compound  symmetry  system  theory  remark  result
LaFeC2  Amm2  double counting: fixed, bands: r2scan, kelvin: 600  r2SCAN+DMFT at 600 K with a fixed double counting, paramagnetic, with an assumed rate for phonons  with mostly assumed scattering  electrical resistivity at 600 K from dynamical mean-field theory 100 μΩ·cm; DMFT thermopower in the paramagnetic state at 600 K 0.0 μV/K
tetragonal SnFe₉  P4/m  double counting: fixed, bands: r2scan, kelvin: 600  r2SCAN+DMFT at 600 K with a fixed double counting, paramagnetic, with an assumed rate for phonons  -  electrical resistivity at 600 K from dynamical mean-field theory 119 μΩ·cm; DFT+DMFT thermopower S(600 K) 1 μV/K
tetragonal Fe₆Ti₆H  P4/mmm  double counting: fixed, bands: r2scan, kelvin: 600  r2SCAN+DMFT at 600 K with a fixed double counting, paramagnetic, with an assumed rate for phonons  with mostly assumed scattering  electrical resistivity at 600 K from dynamical mean-field theory 79 μΩ·cm; DFT+DMFT thermopower S(600 K) 14 μV/K
MoPt2-type Ni₂Cr  -  double counting: fixed, bands: r2scan, kelvin: 600  r2SCAN+DMFT at 600 K with a fixed double counting, paramagnetic, with an assumed rate for phonons  with mostly assumed scattering  electrical resistivity at 600 K from dynamical mean-field theory 38 μΩ·cm
monoclinic Al₂Mn₃Si₄  C2  double counting: fixed, bands: r2scan, kelvin: 600  r2SCAN+DMFT at 600 K with a fixed double counting, paramagnetic, with an assumed rate for phonons  -  electrical resistivity at 600 K from dynamical mean-field theory 447 μΩ·cm
TaVMnCo2NiSb3  Cm  double counting: fixed, bands: r2scan, kelvin: 600  r2SCAN+DMFT at 600 K with a fixed double counting, paramagnetic, with an assumed rate for phonons  -  electrical resistivity at 600 K from dynamical mean-field theory 518 μΩ·cm; DFT+DMFT thermopower S(600 K) -92 μV/K
hexagonal InNiO₃  P6₃/mmc  double counting: following, bands: r2scan, kelvin: 600  r2SCAN+DMFT at 600 K, paramagnetic, with an assumed rate for phonons  with mostly assumed scattering  electrical resistivity at 600 K from dynamical mean-field theory 198 μΩ·cm
tetragonal Ga₈Fe₁₇V₇  I4mm  double counting: fixed, bands: r2scan, kelvin: 600  r2SCAN+DMFT at 600 K with a fixed double counting, paramagnetic, with an assumed rate for phonons  -  electrical resistivity at 600 K from dynamical mean-field theory 838 μΩ·cm
rhombohedral CrGe₅Te₆Se  R3m  double counting: fixed, bands: r2scan, kelvin: 600  r2SCAN+DMFT at 600 K with a fixed double counting, paramagnetic, with an assumed rate for phonons  with mostly assumed scattering  electrical resistivity at 600 K from dynamical mean-field theory 153 μΩ·cm; DFT+DMFT thermopower S(600 K) 16 μV/K
orthorhombic Fe₄CsTe₄  Imm2  -  r2SCAN+DMFT at 600 K with a fixed double counting, paramagnetic, with an assumed rate for phonons  -  electrical resistivity at 600 K from dynamical mean-field theory 1031 μΩ·cm; DMFT thermopower in the paramagnetic state at 600 K -7 μV/K
cubic Ni₆CuO₈  Fm3̄m  double counting: following, bands: r2scan, kelvin: 600  r2SCAN+DMFT at 600 K, paramagnetic, with an assumed rate for phonons  -  electrical resistivity at 600 K from dynamical mean-field theory 445 μΩ·cm
CrB-type CoY  Cmcm  double counting: fixed, bands: r2scan, kelvin: 600  r2SCAN+DMFT at 600 K with a fixed double counting, paramagnetic, with an assumed rate for phonons  with mostly assumed scattering  electrical resistivity at 600 K from dynamical mean-field theory 111 μΩ·cm; DFT+DMFT thermopower S(600 K) -12 μV/K
tetragonal Cr₂BaP₂  I4/mmm  double counting: fixed, bands: r2scan, kelvin: 600  r2SCAN+DMFT at 600 K with a fixed double counting, paramagnetic, with an assumed rate for phonons  -  electrical resistivity at 600 K from dynamical mean-field theory 291 μΩ·cm; DFT+DMFT thermopower S(600 K) -3 μV/K
orthorhombic Rh₂LaSrO₆  Pmn2₁  double counting: following, bands: r2scan, kelvin: 600  r2SCAN+DMFT at 600 K, paramagnetic, with an assumed rate for phonons  with mostly assumed scattering  electrical resistivity at 600 K from dynamical mean-field theory 375 μΩ·cm; DFT+DMFT thermopower S(600 K) 84 μV/K
CoPt3  Cmmm  double counting: fixed, bands: r2scan, kelvin: 600  r2SCAN+DMFT at 600 K with a fixed double counting, paramagnetic, with an assumed rate for phonons  -  electrical resistivity at 600 K from dynamical mean-field theory 26 μΩ·cm; DFT+DMFT thermopower S(600 K) -14 μV/K